First-principles data

Crystal  Case  Method  Remark  Lower limit of log10 of the uptake rate on TiN(100) over that on SiO2 (550 °C)  Upper limit of log10 of the uptake rate on TiN(100) over that on SiO2 (550 °C)
bare TiN(100) versus amorphous SiO2 with 4.1 OH per nm²  initial uptake of MoOCl4 after the inhibitor pyridine (100 Pa; a full layer wherever it stays), precursor at 10 Pa  transition-state theory on r²SCAN+rVV10 (no better than guessing on published processes)  this method missed its lab check on sticking probabilities; first steps on ideal surfaces, not a film's selectivity; one patch of a glass that a learned potential made; the limits are for a further step that takes 1 s or no time; the slab has a lower form; this approach missed its lab check on selectivity; uptake on TiN(100) may be too high  -0.9  2.3